Computed values

Within RPBE on rescaled rev-vdW-DF2 geometries, subsurface F interstitial at the Si-terminated IrSi(011) surface (axes b < a < c, 1.3 F atoms/nm², most stable site up to 2.15 Å deep) (remark: the same calculation in rev-vdW-DF2 missed its lab check on pure metals; a host atom moved far off its site) is found to have an absorption energy (F taken from gaseous HF minus ½ H2, negative if exothermic) of 2.80 eV and an energy relative to F on the surface of 4.26 eV.

An O atom (neighbours Ga at 1.87 Å (which has 4 O), Ga at 1.88 Å (4 O), In at 2.15 Å (5 O); 1.97 Å from the defect) at an O vacancy (charge 0; the missing O was bonded to 3 In and 1 Ga; nearest metals In at 1.7 Å, In at 2.0 Å, Ga at 2.2 Å, In at 2.7 Å and Ga at 3.3 Å) in amorphous In-Ga oxide (In:Ga = 2:1) (1 eV broadening, energy scale calibrated to ZnO's measured peak) was studied in r2SCAN with a full core hole (remark: such values missed their lab check; a learned potential made the glass; includes a lasting rearrangement of the glass), where its onset of the O K-edge absorption (where the cross-section reaches 0.25 Mb) equals 532.47 eV, its centroid of the O K-edge absorption (over 528 to 548 eV) equals 538.79 eV, its peak energy of the O K-edge absorption (1st of 2 peaks) equals 534.6 eV and its peak energy of the O K-edge absorption (2nd of 2 peaks) equals 540.5 eV.

Pt migration along the Σ5 (210)[001] symmetric tilt grain boundary in fcc Ir was studied in RPBE (remark: the same calculation in r2SCAN missed its lab check), where its migration barrier of the pair of substitutional Pt and a vacancy on Ir sites (along [001]) equals 1.59 eV, its migration barrier of the pair of substitutional Pt and a vacancy on Ir sites (along [1-20]) equals 1.72 eV, its migration barrier of the Pt interstitial or interstitialcy (along [001]) equals 1.43 eV and its migration barrier of the Pt interstitial or interstitialcy (along [1-20]) equals 1.94 eV.

Within r2SCAN with HSE06 band edges, interstitial Ru in rutile MgF2 (P42/mnm) (in the growth that favours it most, with chemical potentials relative to the elements of 0 eV for Ru) (remark: a lower state may be missing; an unsure finite-size correction; not checked against measurements) is found to have a formation energy with Fermi level at valence band top (charge +4) of -6.82 eV, a formation energy with Fermi level at valence band top (charge +3) of -5.96 eV, a formation energy with Fermi level at valence band top (charge +2) of -3.06 eV, a formation energy with Fermi level at valence band top (charge -3) of 36.22 eV and a formation energy with Fermi level in mid gap of 6.41 eV.

Within RPBE//rev-vdW-DF2, bond scission in SiFI3* yielding SiI3* + F* on hexagonal MoSi2(10-11) terminated by Si atoms (remark: the reactant is unbound in this method, so this means little) is found to have an activation barrier from the adsorbed reactant of 1.09 eV.

Within r2SCAN+rVV10, the band of the bend of OH bonded to Si (3 modes per cell) at the reacting site before the step O-H* + SiMe3(NMe2) → O-SiMe3* + HNMe2 on α-quartz SiO2(0001) with 9.7 geminal silanols per nm² (1.4 nm² cell) (remark: such values missed their lab check in r2SCAN+rVV10) is found to have a harmonic wavenumber of the band's lowest mode of 1018 cm-1 and a harmonic wavenumber of the band's highest mode of 1051 cm-1.

Within HISS, V_O + H near the interface of amorphous SiO2 on beta-Ga2O3(-201) (1.0 Å into the β-Ga2O3 from interface 1) (remark: one site in one model; the passivant doesn't stay bonded at the defect; an unsure charge correction; its depth differs with its charge; not checked against measurements) is found to have a binding energy (positive if bound) relative to a free H atom (Fermi level at the VBM of β-Ga2O3) of 6.21 eV and a binding energy (positive if bound) relative to a free H atom (Fermi level at mid-gap of β-Ga2O3) of 3.54 eV.

SiH2Cl2 on AlN(0001) where there are three F to every four outermost Al atoms (coverage 1.00 per nm², reacted: split into SiH2Cl (on Al and F) and Cl (on Al), 1 Si-Cl bond opened) was studied in ωB97M-V//r2SCAN+rVV10 (remark: not checked against measurements; the slab has an unscreened polarization field; other products may be lower), where its reactive adsorption energy from the gas (negative if exothermic) equals -2.01 eV.